Substitutional zirconium on the cadmium site (ZrCd) in zinc-blende CdS was studied in r2SCAN with HSE06 band edges + a polaron self-interaction correction, where its ZPL for capture of a valence-band hole (initial charge state +1) equals 1.76 eV, its reorganisation energy λ for hole capture by a centre of charge +1 equals 0.33 eV, its average phonon energy for hole capture in charge state +1 equals 35 meV, its lower-bound estimate of the Huang–Rhys parameter S for hole trapping in charge state +1 equals 9.4, its classical barrier for nonradiative hole capture in charge state +1 equals 1.53 eV and its PL FWHM (300 K, hole capture, initial charge +1) equals 0.33 eV.
B on Te's site in 2H-MoTe2 (space group P63/mmc) was studied in DD-RSH-CAM, where its zero-phonon transition energy for electron capture by the q = 0 defect equals 0.78 eV, its structural relaxation energy after a defect of charge 0 captures an electron equals 0.13 eV, its average phonon energy for electron capture in charge state 0 equals 43 meV, its Huang–Rhys factor S (lower bound, electron capture, q = 0) equals 2.9, its classical nonradiative multiphonon (NMP) barrier for electron capture in charge state 0 equals 0.84 eV and its vertical emission energy for radiative electron capture by the 0 state equals 0.65 eV.